Compound & Case & Method & Remark & Ionization energy from the bulk VBM at the positive polar surface [eV] & Bulk-referenced ionization potential of the negatively polarized surface [eV] \\
\hline
slab model of the orthorhombic Pca21 HfO$_2$ (101) surface (free-standing, 8 cation layers) & c as the polar axis, negative surface decorated with H⁺ and positive surface with OH⁻, 1 of each per 1×2 cell of area 73 Å² & r2SCAN+rVV10 & the same calculation in HSE06 missed its lab check; sensitive to the arrangement of H; the k-mesh can miss a band edge & 6.18 & 7.11 \\